triclinic Ga₆N₂Sb₃As in P1 | PBEsol | K0 72 GPa
monoclinic Ga₃InAs₂Sb₂ in Pm | PET-OMAD-S (machine-learned potential) | K0 53 GPa
cubic TlCu₄Mg in F4̄3m | WC | K0 115 GPa
orthorhombic NiIr₂La₂ in Immm | PET-OMat-S (machine-learned potential) | K0 108 GPa
tetragonal Cu₂BeBr₄ in I4̄2m | GFN1-xTB (tight binding) | K0 26 GPa
tetragonal AgAlTi₂ in P4/mmm | EAM (force field) | K0 85 GPa
tetragonal Ni₂Co in I4/mmm | SevenNet-0 (machine-learned potential) | K0 200 GPa
monoclinic In₄NP₂As in Pm | PBEsol | K0 72 GPa